First-principles data

formula & case & functional & remark & quadrupole coupling C_Q of ¹⁷O [MHz] \\
\hline
InGaZnO$_{4}$ with an amorphous structure & O atom (bonded to 3 Ga; 3.55 Å from the defect) at interstitial H (charge +1; as a hydroxyl; nearest metals Ga at 2.4 Å, Zn at 2.5 Å, In at 2.7 Å, Ga at 2.8 Å and In at 3.1 Å) & HSE06 on r2SCAN geometries & such values missed their lab check; a learned potential made the glass & 6.04 \\